Simulation summary

Crystal  Space group  Functional  Bulk elastic modulus [GPa]
NbAu₄  No. 87  hybrid DFT (HSE06)  175
Zn₄SSeTe₂  No. 121  PET-MAD-S 1.6 (machine-learned potential)  55
Ni₃InSi₂  No. 191  DFT-PBEsol  164
BaGaAlTe4  P4/nbm  PET-OMat-S+D3(BJ) (machine-learned potential)  24
CaMgSb  No. 139  PET-OMat-S (machine-learned potential)  42
Ba₄BiCl₅  No. 71  DFT-PBEsol  26
AlB4N5  R3m  PET-MAD-S 1.6 (machine-learned potential)  311
RbCsPdC₂  No. 156  DFT-PBEsol  34
BeZn₃S₂Se₂  No. 6  HISS  76
LaY5Cl6  Cm  r2SCAN+D3(BJ)  24
Zr₅AlC₂  No. 187  DFT-PBEsol  126
Cd₅S₂Te₃  No. 119  Stillinger-Weber (force field)  48
KGaTe2  I4/mcm  DFT-PBEsol  21
HfTiNiW3  R3m  DFT-PBEsol  219
AgZrZn2  P4/mmm  DFT-PBEsol  114
CaAs₂O₆  No. 162  DFT-PBEsol  125